Simulation summary

According to GGA-PBEsol, rhombohedral AlO<sub>3</sub>Sc (R3c, no. 161) (at 5 gigapascals) has a dilatation ΔV/V of -2.548 %.

According to rev-vdW-DF2, trigonal C<sub>3</sub>Ge<sub>3</sub>PbSi<sub>5</sub> (P3m1, no. 156) (at 8 gigapascals) has a dilatation ΔV/V of -8.404 %.

According to GGA-PBE, RuNbN2 (P3m1) (at 9 GPa) has a dilatation ΔV/V of -3.688 %.

According to GGA-PBE, rutile O<sub>2</sub>Ti (P4<sub>2</sub>/mnm, no. 136) (at 12 gigapascals) has a dilatation ΔV/V of -5.051 %.